Within DD-PBE0 on HSE06 geometries, a V_{Ga}-F_{i} pair in wurtzite gallium mononitride (P63mc, no. 186) (charge -1, spin 1/2, about C1 symmetry, nucleus: Ga with 4 N at 1.91 to 1.96 Å, 1.91 Å from the atom with the most spin) is found to have a ⁶⁹Ga quadrupole coupling constant of 14.8 MHz and a Voronoi atomic spin population ρ of -0.004 electrons.